According to DFT (r2SCAN), W<sub>Ga</sub> in monoclinic gallium aluminum nitride GaAl<sub>7</sub>N<sub>8</sub> [Cm] (ordered alloy) (remark: this charge state isn't settled) has a Bader charge of the W atom in charge state 0 of 1.53 e.
At the DFT (r2SCAN) level, W<sub>Zr</sub> in triclinic HZO (HfZrO<sub>4</sub>) [P-1] (ordered alloy) shows a Bader charge of the W atom in charge state +2 of 3.15 e, a Bader charge of the W atom in charge state +1 of 2.82 e, a Bader charge of the W atom in charge state 0 of 2.46 e and a Bader charge of the W atom in charge state -1 of 2.16 e.
At the DFT (r2SCAN) level, W<sub>i</sub> in orthorhombic disilicon dinitride oxide (Si<sub>2</sub>ON<sub>2</sub>) [Cmc2<sub>1</sub>] shows a Bader charge of the W atom in charge state +2 of 1.32 e, a Bader charge of the W atom in charge state +1 of 0.82 e, a Bader charge of the W atom in charge state 0 of 0.51 e, a Bader charge of the W atom in charge state -1 of 0.13 e, a Bader charge of the W atom in charge state -2 of -0.30 e and a Bader charge of the W atom in charge state -3 of -0.28 e.
At the DFT (r2SCAN) level, interstitial W in GeSi3 [P-4m2] (an ordered alloy) (remark: may be far off, from a poor partition) shows a Bader charge of the W atom in charge state 0 of 0.07 e.
According to DFT (r2SCAN), W<sub>i</sub> in tetragonal lead titanate [P4mm] (remark: this charge state isn't settled) has a Bader charge of the W atom in charge state 0 of 1.21 e.